First-principles data

formula; symmetry; system; functional; result
delafossite AlCuO₂; R3̄m; (0001)-plane biaxial strain: +1%; PBEsol+D3; "energy relative to the unstrained cell 2.284 meV/atom; mean in-plane stress, positive in tension 3.538 GPa"
A15 IrNb₃; -; -; DFT-LDA; density of states within about 0.2 eV of the Fermi level 0.684 states/eV per atom